ωB97M-V//r2SCAN+rVV10 predicts that the reaction O-[C3H9Si]* + TiI4 → O-TiI3* + [C3H9Si]I at a full inhibitor layer of (dimethylamino)trimethylsilane (bound by SiMe3(NMe2) + H* → SiC3H9* + C2H7N; 2.8 per nm²), less one molecule per cell, on amorphous SiO2 with 4.1 OH per nm² (1.45 nm² cell) (remark: not checked against measurements; one patch of a glass that a learned potential made; the slab has a lower form) has a transition-state energy (relative to the separated reactants) of 1.24 eV, an activation barrier (from the adsorbed state) of 1.90 eV, a reaction energy (from the separated reactants to the adsorbed products) of -0.38 eV and a reaction energy (from the separated reactants to the separated products) of -0.21 eV. HSE06-D3(BJ)//r2SCAN+rVV10 predicts that the reaction Hf(NMe2)4 → HfC8H24N4(H)* (in which the surface's O-H bond parts, with what it took from the surface in brackets; Hf(NMe2)4 = tetrakis(dimethylamido)hafnium) at a full inhibitor layer of imidazole (bound by imidazole + OH* → C3H3N2* + H2O; 3.3 per nm²), less one molecule per cell, on amorphous HfO₂ surface bearing 6.7 OH groups per nm² (1.19 nm² cell) (remark: not checked against measurements; from a constrained structure, not a true saddle; one patch of a glass that a learned potential made) has a transition-state energy (relative to the separated reactants) of -1.63 eV. rev-vdW-DF2//r2SCAN+rVV10 predicts that the reaction Ru(acac)2(CO)2 → Ru(acac)(CO)2* + acac* (Ru(acac)2(CO)2 = bis(acetylacetonato)dicarbonylruthenium) on bare TiN(100) (1.78 nm² cell) (remark: r2SCAN+rVV10 missed its lab check on barriers; from a constrained structure, not a true saddle) has a transition-state energy (relative to the separated reactants) of 0.43 eV. r2SCAN+rVV10 predicts that (cyclopentadienyl)trimethoxohafnium adsorbed on a full inhibitor layer of acetic acid (bound by AcOH → C2H3O2* + ½ H2; 6.7 per nm²), less one molecule per cell, on clean copper (111) surface (1.48 nm² cell) has a shortest distance from the molecule's Hf to an inhibitor's H of 3.04 Å, a height of the precursor's Hf above the undisturbed layer's top heavy atom of 2.4 Å and a net Bader charge of the adsorbed molecule of 0.00 e. transition-state theory on optB88-vdW//r2SCAN+rVV10 gives the reaction Ru(EtCp)2 → C14H17Ru* + H* (by C-H scission; Ru(EtCp)2 = bis(ethylcyclopentadienyl)ruthenium) at a full inhibitor layer of benzoic acid (bound by PhCOOH → C7H5O2* + ½ H2; 1.9 per nm²) on clean ruthenium (0001) surface (1.57 nm² cell, gas at 10 Pa) (remark: not checked against measurements; the inhibitors move aside, over an unknown barrier; with estimated vibrations) a Arrhenius activation energy of the reaction from the adsorbed state (250 °C) of 1.49 eV, a log10 of the rate constant of the reaction from the adsorbed state in s⁻¹ (250 °C) of -1.6, a log10 of the reverse rate constant in s⁻¹ (250 °C) of 11.4 and a log10 of the reaction probability per collision (250 °C) of -10.1. optB88-vdW//r2SCAN+rVV10 predicts that the reaction Ru(EtCp)2 → C14H17Ru* + H* (by C-H scission; Ru(EtCp)2 = bis(ethylcyclopentadienyl)ruthenium) at a full inhibitor layer of acetic acid (bound by AcOH + OH* → C2H3O2* + H2O; 4.1 per nm²) on amorphous MoO3 with 4.1 OH per nm² (a model of molybdenum's native oxide) (1.46 nm² cell) (remark: not checked against measurements; a structure isn't fully relaxed; one patch of a glass that a learned potential made; other bonds change too; the reference layer relaxed to a lower form) has a transition-state energy (relative to the separated reactants) of -0.13 eV, a shift of the transition-state energy by the inhibitor (inhibited less uninhibited surface, each at its best site) of 0.00 eV and a reaction energy (from the separated reactants to the adsorbed products) of -0.36 eV. RPBE//r2SCAN+rVV10 gives an inhibitor layer of pinacolborane (bound by HBpin → BC6H12O2* + ½ H2) on clean molybdenum (110) surface (1.54 nm² cell) (remark: r2SCAN+rVV10 missed its lab check on layers' densities and losses) a saturation coverage (until sites run out or further molecules gain over 1.5 eV less than the first) of 2.6 molecules per nm². r2SCAN+rVV10 gives H2 adsorbed on amorphous Si3N4 with 4.3 NH2 and 4.3 NH per nm², carrying the product of N-H* + Ru(acac)2(CO)2 → N-Ru(acac)(CO)2* + Hacac (2.33 nm² cell) (remark: one patch of a glass that a learned potential made; the precursor's own reaction is doubtful; the slab has a lower form) a shortest distance from the molecule's H to the surface's Ru of 1.82 Å, an elongation of the molecule's most stretched H-H bond on adsorption of 10 % and a net Bader charge of the adsorbed molecule of 0.03 e. transition-state theory on r2SCAN+rVV10 gives the reaction Hf(NMe2)4 → Hf(NMe2)3* + NMe2* (Hf(NMe2)4 = tetrakis(dimethylamido)hafnium) at a full inhibitor layer of aniline (bound by aniline → C6H6N* + ½ H2; 3.5 per nm²) on W(110), with half a layer of O in threefold hollows (2×1) (1.70 nm² cell, gas at 10 Pa) (remark: not checked against measurements; from a constrained structure, not a true saddle; the inhibitors move aside, over an unknown barrier; with estimated vibrations) a log10 of the prefactor of the reaction from the adsorbed state in s⁻¹ (250 °C) of 8.1 and a log10 of the rate constant of the reaction from the adsorbed state in s⁻¹ (250 °C) of -14.1. transition-state theory on HSE06-D3(BJ)//r2SCAN+rVV10 gives the reaction Ru(PhEt)(Et-chd) → Ru(PhEt)* + Et-chd (Ru(PhEt)(Et-chd) = (1-ethyl-1,4-cyclohexadiene)(ethylbenzene)ruthenium) on bare amorphous Al2O3 (1.11 nm² cell, gas at 10 Pa) (remark: r2SCAN+rVV10 missed its lab check on sticking probabilities; a higher saddle may lie on the way; a lower path may exist; crowded by its periodic images; includes a rearrangement of the surface; one patch of a glass that a learned potential made; the saddle may be that of another motion) a Arrhenius activation energy of the reaction from the adsorbed state (250 °C) of 1.77 eV and a log10 of the rate constant of the reaction from the adsorbed state in s⁻¹ (250 °C) of -1.3. transition-state theory on ωB97M-V//r2SCAN+rVV10 predicts that (cyclopentadienyl)tris(dimethylamido)hafnium adsorbed on Si(100)-(2×1), with one OH and one H on each dimer, and every OH on the same side of the row (1.18 nm² cell, gas at 10 Pa) (remark: not checked against measurements) has a log10 of the equilibrium fractional coverage by the intact molecule, ignoring reactions (250 °C) of -7.3. transition-state theory on rev-vdW-DF2//r2SCAN+rVV10 predicts that trimethoxy(propyl)silane adsorbed on model of the native oxide film on cobalt, wurtzite CoO(0001) with bridging OH at a surface density of 5.7 nm⁻² (1.40 nm² cell, gas at 10 Pa) (remark: not checked against measurements; includes a rearrangement of the surface; this method nearly closes the oxide's gap) has a log10 of the equilibrium fractional coverage by the intact molecule, ignoring reactions (250 °C) of -7.8.